Cl-covered Si(001)-2×1, strained by −3.0% in its plane, reaction SiH4(g) + Cl* → H* + SiH3Cl(g) (exchange with a surface group; the two bonds swap partners) at a surface Si atom, 2.22 nm² cell / r2SCAN+rVV10 / zero-point correction to E$_{a}$ from the adsorbed state: 0.02 eV / ΔZPE of the transition state relative to the separated reactants: 0.04 eV / ZPE(adsorbed state before reaction) − ZPE(separated reactants): 0.02 eV / change in zero-point energy from the separated reactants to the separated products: 0.03 eV
otherwise hydrogen-covered silicon (001)-(2×1) surface with SB steps in the rebonded configuration, reaction Si2H6(g) → SiH3* + SiH3* (dissociative adsorption; SiH3 goes to the Si atom and SiH3 to the Ge atom) at two neighbouring rebonded atoms at a step's foot (bare Si and bare Ge), lateral cell area of 4.73 nm² / r2SCAN+rVV10 / zero-point correction to E$_{a}$ from the adsorbed state: 0.00 eV / ΔZPE of the transition state relative to the separated reactants: 0.01 eV / ZPE(adsorbed state before reaction) − ZPE(separated reactants): 0.01 eV / zero-point energy correction to the reaction energy from the separated reactants to the product: 0.04 eV
α-cristobalite SiO2(101) with 4.9 single silanols per nm², reaction O-HfCl3* + iPrOH → O-HfCl2(OiPr)* + HCl (co-reactant's ligand exchange; following O-H* + HfCl4 → O-HfCl3* + HCl; the grafted Hf is bonded to one O and one OH of the surface), 1.63 nm² cell / r2SCAN+rVV10 / zero-point correction to E$_{a}$ from the adsorbed state: -0.11 eV / ΔZPE of the transition state relative to the separated reactants: -0.04 eV / ZPE(adsorbed state before reaction) − ZPE(separated reactants): 0.07 eV / change in zero-point energy from the separated reactants to the separated products: -0.11 eV
otherwise H-saturated 4H-SiC(11-20), reaction BH2* → BH* + H* (decomposition of an adsorbed fragment; the group's H moves to a surface C atom that is bonded to its site) at two bonded surface atoms (Si-BH2 and bare C), lateral cell area of 1.07 nm² / r2SCAN+rVV10 (remark: other bonds change too; the surface rearranged as it relaxed) / ΔZPE of the activation barrier, relative to the path's initial state: -0.09 eV
NH$_{2}$/NH-terminated β-Si$_{3}$N$_{4}$(0001) (6.0 NH$_{2}$/nm², 6.0 NH/nm²), etch step (*N)2(*NH)Si(OH) + HCOOH(g) → (*N)(*NH)Si(OCHO)(OH) + *NH (HCOOH breaking the Si-N back bond (to *N)), 1.50 nm² slab model / r2SCAN+rVV10 / ZPE(TS) − ZPE(adsorbed reactant): -0.02 eV / ZPE(TS) − ZPE(separated reactants): 0.00 eV / ΔE$_{ZPE}$ of adsorption into the pre-reaction state: 0.02 eV / ZPE correction to the reaction energy (separated reactants → product): 0.03 eV
a-Si$_{2}$N$_{2}$O slab carrying 1.7 NH$_{2}$, 3.4 OH and 3.4 NH per nm² of surface, etch step (*NH)(*O)SiF2 + HF(g) → (*O)SiF3···*NH2 (HF adding across the Si-N back bond; once the site has reacted with 1 HF), initial-state bond distances at the Si site: 1.58 and 1.60 Å to F, 1.62 Å to O, 1.68 Å to N, surface cell of 1.18 nm² / r2SCAN+rVV10 (remark: one patch of a glass that a learned potential made; one site of one small amorphous model; the surface is metastable, as it has a lower form) / ZPE(TS) − ZPE(adsorbed reactant): -0.05 eV / ZPE(TS) − ZPE(separated reactants): 0.02 eV / ΔE$_{ZPE}$ of adsorption into the pre-reaction state: 0.07 eV
bare anatase TiO2(101), etch step *Ti + *OH + HBr(g) → *Ti-Br + H2O(g) (HBr turning OH into H2O; once the site has reacted with 1 HBr), 1.16 nm² cell / r2SCAN+rVV10 / ZPE(TS) − ZPE(adsorbed reactant): -0.02 eV / ZPE(TS) − ZPE(separated reactants): 0.00 eV / ΔE$_{ZPE}$ of adsorption into the pre-reaction state: 0.02 eV / ZPE(separated products) − ZPE(separated reactants): 0.07 eV
m-HfO$_{2}$(-111) surface with mixed hydroxylation, 2.3 bridging and 2.3 terminal OH per nm², reaction O-H* + (O)2Hf(C5H5)(NMe2)* → (O)3Hf(C5H5)* + HNMe2 (later ligand exchange; following O-H* + HfCp(NMe2)3 → O-Hf(C5H5)(NMe2)2* + HNMe2 and then O-H* + O-Hf(C5H5)(NMe2)2* → (O)2Hf(C5H5)(NMe2)* + HNMe2; the grafted Hf is bonded to three O of the surface), lateral cell area of 1.31 nm² / r2SCAN+rVV10 / zero-point vibrational energy correction to the barrier height: -0.13 eV / ZPE(separated products) − ZPE(initial state): -0.05 eV
bare GaN(11-20), reaction NH3(g) → NH2* + H* (dissociative adsorption; NH2 goes to the Ga atom and H to the N atom) at two bonded surface atoms (bare Ga and bare N), lateral cell area of 1.14 nm² / r2SCAN+rVV10 / zero-point correction to E$_{a}$ from the adsorbed state: -0.16 eV / ΔZPE of the transition state relative to the separated reactants: -0.03 eV / ZPE(adsorbed state before reaction) − ZPE(separated reactants): 0.14 eV / zero-point energy correction to the reaction energy from the separated reactants to the product: 0.07 eV
O-covered W(110) (3.5 O atoms per nm² on the terrace), etch step *WO2 + *O → WO3(g) (the W is an adatom, and takes O from the terrace), A = 1.13 nm² per surface cell / r2SCAN+rVV10 / ΔE$_{ZPE}$ for the activation barrier: -0.03 eV / zero-point contribution to ΔE$_{rxn}$ to the separated products: -0.02 eV
clean Rh(111), reaction AlCl3 → AlCl2* + Cl* (dissociative adsorption), lateral cell area of 0.99 nm² / r2SCAN+rVV10 (remark: r2SCAN+rVV10's magnetism here may be an artefact) / zero-point correction to E$_{a}$ from the adsorbed state: -0.01 eV / ΔZPE of the transition state relative to the separated reactants: 0.00 eV / ZPE(adsorbed state before reaction) − ZPE(separated reactants): 0.01 eV / zero-point energy correction to the reaction energy from the separated reactants to the product: 0.01 eV
clean Ge(111)-(2×2) adatom reconstruction, reaction BH3(g) → BH2* + H* (dissociative adsorption; BH2 goes to the Ge rest atom and H to the Ge adatom) at an adatom and the nearest rest atom (bare Ge and bare Ge), lateral cell area of 1.66 nm² / r2SCAN+rVV10 (remark: other bonds change too) / zero-point correction to E$_{a}$ from the adsorbed state: -0.06 eV / ΔZPE of the transition state relative to the separated reactants: 0.01 eV / zero-point energy correction to the reaction energy from the separated reactants to the product: 0.03 eV
clean Ge(001)-2×1, reaction PH3(g) → PH2* + H* (dissociative adsorption; PH2 goes to the Ge atom and H to the P atom) at the two atoms of one dimer (bare Ge and bare P), 2.56 nm² cell / r2SCAN+rVV10 (remark: the adsorbed state is at another site) / zero-point correction to E$_{a}$ from the adsorbed state: -0.11 eV / ZPE(adsorbed state before reaction) − ZPE(separated reactants): 0.08 eV
bare Si(001)-2×1 surface, reaction PH3(g) → PH2* + H* (dissociative adsorption; PH2 goes to the Si atom and H to the As atom) at the two atoms of one dimer (bare Si and bare As), lateral cell area of 2.36 nm² / r2SCAN+rVV10 (remark: the adsorbed state is at another site) / zero-point correction to E$_{a}$ from the adsorbed state: -0.10 eV / ZPE(adsorbed state before reaction) − ZPE(separated reactants): 0.09 eV